diamond cubic silicon, defect pair of interstitial O and substitutional S (O_i–S_Si), in its lowest form at each charge
functional: DD-r2SCAN
lowest of the three principal elastic dipole components, charge +1, Fermi level pinned to the VBM (positive = lattice dilation): -0.5 eV
intermediate principal value of the elastic dipole tensor (positive = expansive) for charge state +1, Fermi level at the VBM: 6.8 eV
maximum eigenvalue of the elastic dipole tensor P_ij for q = +1 and E_F = E_VBM (positive = expansive): 17.8 eV

reaction AlH3(N(CH3)3)* → AlH3* + N(CH3)3* on Al-terminated γ-TiAl(110) precovered with 7.3 Br per nm², 1.37 nm² cell
functional: r2SCAN+rVV10//rev-vdW-DF2
remark: the same calculation in rev-vdW-DF2 missed its lab check on clean surfaces' barriers; the layer has a lower arrangement that the search missed; the barrier may be too high, as the path starts above the reactants' lowest state; the saddle has no imaginary mode on a rigid slab; the surface itself rearranges; counts from the reactant's rearranged layer; the top may be too high, as its layer is in a higher form than the reactant's; may include a further rebuilding of the surface; any barrier to entering the layer is left out; the slab's lower magnetic state isn't used
transition-state level on the energy profile, with the gas-phase reactant as zero: -1.00 eV

m-hafnium oxide, defect pair of a Sn substitutional on Hf and a C substitutional on O (Sn_Hf–C_O), charge -1, spin 1/2, on the O site with 4 Hf at a mean 2.20 Å, about C1 symmetry, nucleus: Hf with 6 O at 2.05 to 2.28 Å and 1 C at 2.31 Å, 2.31 Å from the atom with the most spin
functional: PBEsol on HSE06 geometries
remark: this charge is never the stable one; the isotropic part lacks core polarization
¹⁷⁷Hf Fermi contact hyperfine interaction: 86.7 MHz
¹⁷⁷Hf anisotropic hyperfine parameter b (A∥ = a + 2b): 14.1 MHz

Cl_ads on the Se surface of free-standing monolayer 2H-MoSSe (Janus)
functional: r2SCAN+rVV10
remark: not checked against measurements
formation enthalpy of the neutral defect with respect to Cl2(g): 0.33 eV

ordered Hf0.5Zr0.5O2 (Pc, no. 7), defect pair of a Hf vacancy and a W substitutional on Hf (V_Hf–W_Hf), polar orthorhombic phase, Hf and Zr in alternate (001) planes, charge -3, spin 1/2, about C1 symmetry, nucleus: Hf with 7 O at 2.07 to 2.21 Å, 3.75 Å from the atom with the most spin
functional: r2SCAN on HSE06 geometries
Voronoi atomic spin population ρ: 0.002 electrons

amorphous oxide of In and Ga in the atomic ratio 1:5, O atom (bonded to 1 In and 2 Ga; to 3 Ga without the defect; 2.06 Å from the defect) at an O vacancy holding one H (charge +1; as H on metal; the missing O was bonded to 1 In and 2 Ga; nearest metals Ga at 1.7 Å, In at 2.2 Å, Ga at 2.8 Å, Ga at 3.0 Å and Ga at 3.3 Å)
functional: DFT-r2SCAN
remark: not checked against measurements; a learned potential made the glass; includes a lasting rearrangement of the glass; without the cell's charged background, about 0.2 eV higher per unit of positive charge; with the core hole its sign may differ
O 1s XPS binding energy shift (initial-state approximation) referenced to the mean of all O sites in the defect-free film: -0.22 eV
O 1s BE shift (initial state only, same atom, defective minus pristine): -0.05 eV

CuAu-I ordered InGaAs2 (P-4m2), Te on As's site next to a vacancy of In, an ordered alloy, in its lowest form at each charge
functional: DFT-HSE06
remark: the spin is unsure; not checked against measurements
V_rel (q = 0): -11.4 Å3
rate of change of formation energy with (001) in-plane biaxial tensile strain at charge 0: 123 meV/%
minimum strain derivative of the defect formation energy over orientations, uniaxial tension along [100] of the tetragonal cell, charge state 0: 49 meV/%
maximum strain derivative of the defect formation energy over orientations, uniaxial tension along [100] of the tetragonal cell, charge state 0: 71 meV/%

gas-phase ion-pair formation e⁻ + CoFCl(tmeda) → CoFCl⁻ + tmeda⁺ + e⁻, tmeda: tetramethylethylenediamine
functional: r2SCAN-D4//ωB97X-D3(BJ)
remark: not checked against measurements
thermochemical threshold E_th(0 K): 6.53 eV